Computed values

Crystal; Symmetry; System; Method; Remark; Result
(10-10)-oriented ZnNi2PdSc4 surface; R-3m; 6.5 Å slab; vdW-DF2; -; E_vac − E_F 3.76 eV
CoCs2S2F; P-3m1; neutral Co_S, 24-atom supercell; r2SCAN+rVV10; doubtful; "net spin magnetisation per cell 5 μ_B; maximum local spin moment 1.560 μ_B"
FeLiO3; R-3; neutral H_i, 40-atom supercell; HSE06; doubtful; calculated widest band gap in the vicinity of the Fermi level 1.998 eV
Bi2Te3-type indium(III) telluride; -; Re_In, site fraction 1/14; r2SCAN+rVV10; -; ΔE_sub 1.80 eV
Nb5Se4; I4/m; Gd_Nb (12-fold site), site fraction 1/15; r2SCAN; -; "density of electronic states g(E) within roughly 0.4 eV on either side of the Fermi level 0.539 states/eV per atom; spin polarisation in the vicinity of the Fermi level -0.93 %; net spin magnetisation per cell 7.149 μ_B; maximum local spin moment 6.851 μ_B"
(11-20)-oriented InZr4GeN2 surface; P-6m2; 8.1 Å slab; HISS; -; E_vac − E_F 3.22 eV
Na2SnBr4; Cmmm; In substituting for Sn, 1 in 4; r2SCAN; -; ΔE_sub 0.16 eV
NiInGe; F-43m; neutral V_In, 24-atom supercell, referenced to the pure elements; r2SCAN; doubtful; ΔE_f 1.86 eV
Mo2Ta2Se7Te; Pm; neutral V_Ta (next to 4 Se and 2 Te), 24-atom supercell; HSE12s; -; density of electronic states g(E) within roughly 0.4 eV on either side of the Fermi level 0.353 states/eV per atom
Ta4Ru; I4/m; (100) surface, 3.6 Å film; r2SCAN; -; density of electronic states g(E) within roughly 0.2 eV on either side of the Fermi level 0.956 states/eV per atom
Pb3MgS3Se; R3m; neutral V_Pb (site 2 of 3), 32-atom supercell; r2SCAN; -; "average outward displacement of the defect's nearest neighbors 0.059 Å; maximum host-atom displacement 0.108 Å"
NbAlCN; P3m1; neutral V_Al, 36-atom supercell, referenced to the pure elements; OFR2; doubtful: it includes the strain energy of another functional's geometry; ΔE_f 2.18 eV
ZnCd5Se5Te; P3; neutral Te_Cd (site 3 of 3), 36-atom supercell; PBEsol; -; calculated energy separation between the highest filled and lowest empty states 0.283 eV
Cd4SeS2Te; Cm; -; PET-OMAD-S+D3(BJ) (machine-learned potential); -; volume 26.9 A^3/atom
RhScLiSb; F-43m; neutral V_Sb, 64-atom supercell; r2SCAN; doubtful: the moment doesn't fit the electron count, so bands are partly filled on this k-mesh; "net spin magnetisation per cell 3.25 μ_B; maximum local spin moment 0.130 μ_B"
Hg4ZnMgSe6; Cm; -; PET-OMat-S+D3(BJ) (machine-learned potential); -; heat of formation -0.40 eV atom⁻¹